First-principles data

According to PBEsol, orthorhombic CoMnNiPd (Pmm2) has a calculated band gap of 0.00 eV.
At the RPBE level, the (11-20) surface of CuGaTe2 (R-3m) (8.1 Å film) shows a DOS near E_F (about ±0.2 eV) of 0.452 states/eV per atom.
According to PBEsol, a 2D sheet of ordered In₀.₅Ga₀.₅S has a nearest-neighbor distance averaged over all atoms of 2.380 Å, a height difference Δz between the highest and lowest atoms of 4.957 Å, a cell length a of 3.691 Å, a lattice parameter b of 6.422 Å, an average distance between In and its 4 nearest neighbours of 2.539 Å and an average distance between Ga and its 4 nearest neighbours of 2.413 Å.
At the PBEsol level, a gallium-on-aluminum substitution in antiperovskite AlCSc₃ (25% Ga substitution) shows a cell length a of 4.463 Å, an average nearest-neighbor distance at the 12-coordinate dopant site of 3.146 Å and a per-atom volume change ΔV/V_0 of -0.583 %.